First-principles data

[rMS-RPBEl] hexagonal ZrTa4C3 (P63/mmc), point defect Sn_Ta (6-fold site), 4.17% Sn doping: density of states within about 0.4 eV of the Fermi level = 0.487 states/eV per atom
[DFT-PBEsol] hexagonal ScTi2Zn6 (10-10) surface (P6/mmm), 6.4 Å thick layer: work function = 4.63 eV
[AM05] beta-Al2TiO5 (Cmcm), Sn substituting for Al, 1 in 12 (remark: doubtful): net spin moment of the cell = 0.998 μB
[SevenNet-0 (machine-learned potential)] rhombohedral Ti3InN (R-3m): volume = 14.8 Å³ per atom